Simulation summary

Formula	Symmetry	System	Method	Result	experimental value
hcp Mg	P63/mmc, hexagonal	-	WC	DOS within ~0.2 eV of E_F 0.375 states/eV per atom; avg. Fermi velocity v_F 10.36 10⁵ m/s	-
InCuAu	F-43m, cubic	-	PBE	DOS within ~0.2 eV of E_F 0.402 states/eV per atom; avg. Fermi velocity v_F 10.79 10⁵ m/s	-
Al4Sr	I4/mmm, tetragonal	on the lattice of SrGa4	PBE	DOS within ~0.2 eV of E_F 0.258 states/eV per atom	-
InTi2C	P63/mmc, hexagonal	-	PBE	DOS within ~0.2 eV of E_F 0.304 states/eV per atom	-
CdAu	P63/mmc, hexagonal	on the lattice of AuSn	r2SCAN	DOS within ~0.2 eV of E_F 0.260 states/eV per atom; avg. Fermi velocity v_F 11.43 10⁵ m/s	-
TiCuAl2	P4/mmm	-	PBE	DOS within ~0.2 eV of E_F 0.558 states/eV per atom; avg. Fermi velocity v_F 3.684 10⁵ m/s	-
Heusler Pd2LiGe	Fm-3m, cubic	-	PBEsol	DOS within ~0.2 eV of E_F 0.443 states/eV per atom; avg. Fermi velocity v_F 7.204 10⁵ m/s	-
MoGe	P-6m2, hexagonal	-	WC	DOS within ~0.2 eV of E_F 0.377 states/eV per atom; avg. Fermi velocity v_F 4.203 10⁵ m/s	-
PbGe	F-43m, cubic	-	PBE	DOS within ~0.2 eV of E_F 0.185 states/eV per atom; avg. Fermi velocity v_F 7.917 10⁵ m/s	-
NiAs-type PdSb	-	-	PBE	DOS within ~0.2 eV of E_F 0.449 states/eV per atom; avg. Fermi velocity v_F 8.198 10⁵ m/s	-
L10 AlTi	-	-	PBEsol	DOS within ~0.2 eV of E_F 0.907 states/eV per atom; avg. Fermi velocity v_F 3.679 10⁵ m/s; polycrystalline shear modulus in the Voigt-Reuss-Hill approximation 72.19 GPa; Young's modulus (Voigt–Reuss–Hill average) 180.5 GPa; elastic constant C11 207.3 GPa; elastic constant C12 63.67 GPa	AlTi (L1_0 (gamma), P4/mmm): Young's modulus 176.9 GPa (polycrystal, 298 K, single-phase, composition off-stoichiometric, as extruded, tensile test); AlTi (γ, P4/mmm): shear modulus 70.1 GPa
AlB2-type YB2	-	-	PBE	DOS within ~0.2 eV of E_F 0.326 states/eV per atom; avg. Fermi velocity v_F 6.022 10⁵ m/s	-